According to r2SCAN+rVV10, CdSiBi2 (I-42d, no. 122) has a net magnetic moment μ of 0.00 μB/atom.

According to r2SCAN+rVV10, rock-salt CaS (Fm-3m) has a net magnetic moment μ of 0.00 μB/atom.

At the r²SCAN level, ordered HgSe0.5S0.5 (P3_221, no. 154) shows a net magnetic moment μ of 0.00 μB/atom.

At the HSEsol level, cubic Rb2Te shows a net magnetic moment μ of 0.00 μB/atom.

According to r²SCAN, Y2RuOs3 (P6_3/mmc, no. 194) has a net magnetic moment μ of 0.00 μB/atom.

At the HSEsol level, SbO(AsO4) (P2_12_12_1, no. 19) shows a net magnetic moment μ of 0.00 μB/atom.

At the r2SCAN+rVV10 level, NaAsF6 (R-3) shows a net magnetic moment μ of 0.00 μB/atom.

At the vdW-DF3-opt2 level, InGeSe (R-3m, no. 166) shows a net magnetic moment μ of 0.00 μB/atom.

At the HSE06 level, Ho3NTe3 (P2_1/c, no. 14) (remark: 4f moments left out) shows a net magnetic moment μ of 0.00 μB/atom.

According to r²SCAN, FeNi8 (I4/mmm, no. 139) has a net magnetic moment μ of 0.96 μB/atom.

According to r²SCAN, TlGaSi2O6 (I4_1/a, no. 88) has a net magnetic moment μ of 0.00 μB/atom.

According to r²SCAN, AuBe5-type ZrCu5 has a net magnetic moment μ of 0.00 μB/atom.

According to r²SCAN, D019 Ni3Sn has a net magnetic moment μ of 0.00 μB/atom.

According to r²SCAN, Hf3GeO8 (P-43m, no. 215) has a net magnetic moment μ of 0.00 μB/atom.

According to r²SCAN, Zr5C3N2 (R-3m) has a net magnetic moment μ of 0.00 μB/atom.

At the HSE06+D3 level, PbZrS3 (Pnma) shows a net magnetic moment μ of 0.00 μB/atom.